We ran AM05 on BaCa4Cd (P4/mmm) (+1.5% biaxial strain in the (001) plane) and found that its electronic density of states near the Fermi level (within about 0.2 eV) is 1.014 states/eV per atom, its total energy per atom referenced to zero strain is 0.746 meV per atom and its direction-averaged in-plane stress σip (positive for tension) is 0.335 GPa.
We ran GGA-PBEsol on BaMgZn₂ (Amm2, No. 38) and found that its electronic density of states near the Fermi level (within about 0.2 eV) is 0.622 states/eV per atom, its mean Fermi speed is 4.800 10⁵ m/s, its Voigt–Reuss–Hill shear modulus is 11.06 GPa, its Young's modulus (Voigt–Reuss–Hill average) is 29.15 GPa, its orientationally averaged unscreened plasma frequency is 4.181 eV and its direction-averaged ρλ is 15.89 10⁻¹⁶ Ω m².
When AlZr (P4/nmm, No. 129) (constrained to the MgZr lattice) is calculated with SCAN+rVV10, the electronic density of states near the Fermi level (within about 0.2 eV) is 0.792 states/eV per atom and the mean Fermi speed is 3.143 10⁵ m/s.
When Ba₂Ni₃ (P3̄m1, No. 164) is calculated with OFR2 (remark: doubtful), the electronic density of states near the Fermi level (within about 0.2 eV) is 0.955 states/eV per atom.